{"formula": "baddeleyite-type HfO2", "case": "substitutional Rh on the Hf site, charge 0, spin 1/2, about C1 symmetry, nucleus: Hf with 7 O at 2.04 to 2.25 Å, 3.85 Å from the atom with the most spin", "xc": "HSE06", "remark": "hardly checked against measurements for such a metal; the isotropic part lacks core polarization", "Hf-177 isotropic HFCC [MHz]": 5.20, "axial part (A∥ − A_iso)/2 of the ¹⁷⁷Hf hyperfine tensor [MHz]": 1.12}